{"compound": "P-site vacancy close to the HfO2/InP(001) interface (In-terminated substrate)", "system": "2.0 Å into the InP from interface 2, the lower cation-terminated (001) face of InP against HfO2, at a site bonded to 4 In", "method": "TASK", "remark": "one site in one model; a metastable level in HSE06; the same calculation in HSE06 missed its lab check", "E(+3/+2) − EV, with EV of InP [eV]": 0.40}
{"compound": "In vacancy near the interface of pseudomorphic In0.5Ga0.5As on InP(001)", "system": "6.7 Å from the interface 1 plane, in InP, coordinated to 4 P", "method": "HSE06", "remark": "one site in one model; one charge is only metastable; the defect moves or rebonds away from this site; this method missed its lab check", "E(+2/+1) − EV, with EV of InP [eV]": -0.03, "energy from the +2/+1 defect transition level up to the InP CBM [eV]": 1.35, "E(+1/0) − EV, with EV of In0.5Ga0.5As [eV]": 0.84, "energy from the +1/0 defect transition level up to the In0.5Ga0.5As CBM [eV]": -0.32, "E(+1/0) − EV, with EV of InP [eV]": 1.30, "energy from the +1/0 defect transition level up to the InP CBM [eV]": 0.02}